Simulation summary

Within HSE06 hybrid DFT, AuBa5Zn4 (#123) (under uniaxial strain of -0.75% in the [100] direction) is found to have a density of states within about 0.2 eV of the Fermi level of 0.797 states/eV per atom, an energy relative to the unstrained cell of 0.172 meV/atom and a uniaxial stress, positive in tension of -0.274 GPa. Within DFT (PBEsol), CoMnZn4 (#71) is found to have a density of states within about 0.2 eV of the Fermi level of 0.448 states/eV per atom, a spin polarisation near the Fermi level of -26.38 % and a largest spin moment on one atom of 3.310 μB. Within r2SCAN+D3(BJ), purple plague (Al2Au) (#225) is found to have a density of states within about 0.2 eV of the Fermi level of 0.291 states/eV per atom and a mean Fermi velocity of 11.34 10⁵ m/s. ZrIrNiSn (R3m) (-1.2% uniaxial strain along [11-20]) was studied in DFT (PBEsol), where its density of states within about 0.2 eV of the Fermi level equals 0.685 states/eV per atom, its mean Fermi velocity equals 3.456 10⁵ m/s, its energy relative to the unstrained cell equals -2.092 meV/atom and its uniaxial stress, positive in tension equals -0.147 GPa. Within DFT (PBEsol), CoGa4Mn3 (#123) is found to have a density of states within about 0.2 eV of the Fermi level of 0.437 states/eV per atom, a spin polarisation near the Fermi level of -21.10 % and a largest spin moment on one atom of 2.379 μB. BaScRhO6 (P312) was studied in DFT (PBEsol), where its density of states within about 0.2 eV of the Fermi level equals 0.644 states/eV per atom, its spin polarisation near the Fermi level equals 60.81 % and its largest spin moment on one atom equals 0.912 μB. Cr2Ta3 (#139) (at the lattice parameters of V3Cr2) was studied in DFT (PBEsol), where its density of states within about 0.2 eV of the Fermi level equals 0.672 states/eV per atom. Within r2SCAN+SOC, LiO6TiZr2 (#87) is found to have a density of states within about 0.2 eV of the Fermi level of 0.283 states/eV per atom.